| compound | symmetry | case | method | chemical isomer shift of Ir relative to iridium metal [mm/s] |
|---|---|---|---|---|
| Ir₂MnGa | P4/mmm | 193Ir Mössbauer parameters | DFT (r2SCAN) | -0.63 |
| YFeIrO6 | P-31c | 193Ir Mössbauer spectrum | DFT (r2SCAN) | 0.68 |
| Sr₈IrPd₂ | C2/m | 193Ir Mössbauer parameters | r2SCAN+rVV10 | 3.12 |
| CrFe₂Ir | I4/mmm | 193Ir Mössbauer parameters | DFT (r2SCAN) | 1.24 |
| CaIr4Zn8 | I4/mmm | 193Ir Mössbauer spectrum | DFT (r2SCAN) | -0.31 |
| Sr₂IrZn₃Ge₄ | P4̄m2 | 193Ir Mössbauer parameters | DFT (r2SCAN) | -0.39 |
| NiIr | C2/m | 193Ir Mössbauer parameters | DFT (r2SCAN) | 0.65 |
| Sc₂NiIr₃ | R3̄m | 193Ir Mössbauer parameters | DFT (r2SCAN) | 1.31 |
| CaZrNbIr₂ | I4̄m2 | 193Ir Mössbauer parameters | DFT (r2SCAN) | 2.84 |
| TlNi2IrO6 | R3 | 193Ir Mössbauer spectrum | DFT (r2SCAN) | -0.30 |
| L21 Ir₂MnAl | - | 193Ir Mössbauer parameters | DFT (r2SCAN) | -0.32 |
| BiIrS | Pca2₁ | 193Ir Mössbauer parameters | DFT (r2SCAN) | -1.02 |